First-principles data

baddeleyite (O2Zr), Mg–Ta defect pair (Mg_Zr–Ta_Zr), charge -2, spin 1/2, about C1 symmetry, nucleus: Zr with 7 O at 2.06 to 2.28 Å, 3.45 Å from the atom with the most spin / PBEsol on HSE06 geometries (remark: hardly checked against measurements for such a metal; the isotropic part lacks core polarization) / axial ⁹¹Zr hyperfine coupling b (A∥ = a + 2b) 0.73 MHz